DFT results

SrCa3Zn6Ga2 (R3m); PET-OMat-S (machine-learned potential); formation energy per atom: -0.27 eV atom⁻¹
CuS2Cl (C2221); SevenNet-0+D3(BJ) (machine-learned potential); formation energy per atom: -0.27 eV atom⁻¹
BaMgAu2Sn (I-4m2); SevenNet-0 (machine-learned potential); formation energy per atom: -0.67 eV atom⁻¹
CuPtAl2 (Pmmm); DFT (LDA); formation energy per atom: -0.61 eV atom⁻¹
ZrSiO4 (P63mc); r²SCAN+rVV10 (remark: doubtful: it includes the strain energy of another functional's geometry); formation energy per atom: -3.23 eV atom⁻¹ [experimental value: ZrSiO4 (phase not stated): formation enthalpy = -2023.8 kJ/mol, or -3.4959 eV/atom (298 K)]
LiYSeTe (R3m); PET-MAD-S 1.6 (machine-learned potential); formation energy per atom: -1.75 eV atom⁻¹
ZnSnSSe (Cm); DFT (PBEsol); formation energy per atom: -0.44 eV atom⁻¹
SbOBr (P4/nmm); DFT (LDA) (remark: doubtful: it includes the strain energy of another functional's geometry); formation energy per atom: -1.34 eV atom⁻¹